First-principles data

LAK on r²SCAN geometries run on bulk InAs (F-43m) in which 3.12% of the indium sites are occupied by scandium (impurity density 5.6×10²⁰ cm⁻³), ordered doping with neutral centers, lattice parameters constrained to undoped r2SCAN+rVV10 values, excluding spin-orbit coupling (remark: not checked against measurements) finished: avg. energy of the Sc d level in the CB (vs. VBM) = 2.21 eV, bottom of the Sc d level in the conduction band, measured from the valence band maximum = 1.96 eV, Sc d-level top in the CB (relative to VBM) = 3.02 eV, electron occupancy of the resonant Sc d level in the CB = 0.0 %, weight on the Sc site of the Sc d level in the CB = 49 %
LAK on r²SCAN geometries run on bulk InP (F-43m) in which 1.56% of the indium sites are occupied by scandium (impurity density 3.1×10²⁰ cm⁻³), ordered doping with neutral centers, lattice parameters constrained to undoped r2SCAN+rVV10 values, excluding spin-orbit coupling (remark: not checked against measurements) finished: avg. energy of the Sc d level in the CB (vs. VBM) = 2.45 eV, bottom of the Sc d level in the conduction band, measured from the valence band maximum = 2.25 eV, Sc d-level top in the CB (relative to VBM) = 2.90 eV, electron occupancy of the resonant Sc d level in the CB = 0.0 %, weight on the Sc site of the Sc d level in the CB = 54 %